W(110), with half a layer of O in threefold hollows (2×1), surface W atom (bonded to 2 O, H and 10 W; 1.2 Å below the adsorbate-free surface's top heavy atom) beside the adsorbed product of the step H2O → OH* + H* (H2O dissociates at a bond to H), coverage 0.88 per nm² | PBEsol ΔSCF on r2SCAN+rVV10 geometries (remark: its lab check passed, but had no case like this; the product may have lower forms) | core-level W 4f7/2 binding energy (from the Fermi level, calibrated to one measured line): 31.72 eV | core-level W 4f7/2 binding-energy shift (relative to the substrate's own line): 0.33 eV